formula & case & method & bond length from Ag to the ligand's ring N [Å] \\
\hline
aqueous-phase [Ag(C$_{3}$H$_{3}$N$_{2}$)$_{2}$]− & linear, singlet, ligand bound by 2 ring N; ligand, in any protonation state: pyrazole & B3LYP-D4/C-PCM with no outer waters & 2.074 \\